DFT results

compound  functional  remark  result
antifluorite Rh<sub>2</sub>P(100)/cubic BaO(100) interface  r2SCAN+rVV10  this method failed a lab check: work of separation  work of separation W<sub>sep</sub> 1.89 J m-2
TiO<sub>2</sub>(112) [I4<sub>1</sub>/amd]/trigonal CaSb<sub>2</sub>O<sub>6</sub>(10-12) interface  r2SCAN+rVV10  -  work of separation W<sub>sep</sub> 1.13 J m-2; shortest nearest-neighbour distance across the interface 1.80 Å; interface dipole (ID) -0.120 eV
trigonal La<sub>2</sub>O<sub>3</sub>(0001)/rhombohedral TlErS<sub>2</sub>(0001) interface  r2SCAN+rVV10  -  work of separation W<sub>sep</sub> 0.274 J m-2; shortest nearest-neighbour distance across the interface 3.31 Å; interface dipole (ID) -0.0994 eV
bilayer MgBr2  r2SCAN+rVV10  -  ideal work of separation 0.176 J m-2; tangential stiffness 9.08 GPa/nm; vdW gap between facing atomic planes 3.28 Å
orthorhombic Cr<sub>3</sub>C<sub>2</sub>(100)/orthorhombic SrHfO<sub>3</sub>(010) interface  r2SCAN+rVV10  this method failed a lab check: work of separation  work of separation W<sub>sep</sub> 2.26 J m-2
rock-salt MgO(100)/rhombohedral RbErS<sub>2</sub>(0001) interface  r2SCAN+rVV10  -  work of separation W<sub>sep</sub> 0.141 J m-2; shortest nearest-neighbour distance across the interface 3.84 Å; interface dipole (ID) 0.196 eV
rhombohedral Al<sub>2</sub>O<sub>3</sub>(0001)/α-Cr<sub>2</sub>O<sub>3</sub>(0001) interface  r2SCAN+rVV10  -  work of separation W<sub>sep</sub> 3.68 J m-2; shortest nearest-neighbour distance across the interface 1.98 Å; interface dipole (ID) 0.451 eV
cubic ZnS(110)/orthorhombic BaZnOS(010) interface  r2SCAN+rVV10  -  work of separation W<sub>sep</sub> 0.324 J m-2; shortest nearest-neighbour distance across the interface 2.44 Å; interface dipole (ID) 0.726 eV